Computed values

rhombohedral Y-Pd-Ag compound Y3Pd7Ag2 [#166] by r²SCAN → L* 81, a* 0.00, color parameter b* 0.00, C* 0.00
tetragonal Sc-Ti-Co compound ScTiCo2 [#123] by r²SCAN → L* 76, a* -1, color parameter b* -5, C* 5
LaNi6Sn6 [Immm] by r²SCAN → L* 75, a* 1, color parameter b* 2, C* 2
orthorhombic Y5AsSe4 [#71] by r²SCAN → L* 57, a* 39, color parameter b* 27, C* 47
tetragonal calcium tin antimonide CaSnSb [#129] by r2SCAN+rVV10 → L* 73, a* -1, color parameter b* 6, C* 7
NbVB4 [P6/mmm] by r²SCAN → L* 81, a* 3, color parameter b* 10, C* 10
tetragonal Sc-Mg-Cu compound ScMg3Cu4 [#123] by r²SCAN → L* 86, a* 1, color parameter b* 10, C* 10
orthorhombic zirconium silver gold nitride Zr4AgAuN2 [#38] by r²SCAN → L* 79, a* -1, color parameter b* 9, C* 9